Computed values

Q: What does DFT (r2SCAN) give for Na3SF (Pnma)?
A: The nearest neighbours (Na–F) is 2.24 Å and the nearest neighbours (Na–S) is 2.77 Å.